| Crystal | Space group | Case | Theory | Remark | Result |
|---|---|---|---|---|---|
| Y2Cu3GaGe4 | P-4m2 | neutral Y-on-Ge antisite (site 2 of 3), 30-atom cell | r²SCAN | - | mean outward shift of the defect site's first shell of neighbours 0.197 Å; largest shift of a host atom 0.199 Å |
| Ni$_4$CuSe$_8$(001) | #216 | 14.8 Å film | r²SCAN | - | density of states within about 0.2 eV of the Fermi level 0.530 states/eV per atom |
| RhPd$_8$(100) | #139 | 8.2 Å film | HSE | - | density of states within about 0.2 eV of the Fermi level 1.179 states/eV per atom |
| Ag$_5$Se$_4$(101) | #87 | 11.8 Å film | r²SCAN | doubtful: the cells may differ in a second way, such as a distortion that only some of them made, so their differences needn't come from the stated change | work function 5.4 eV |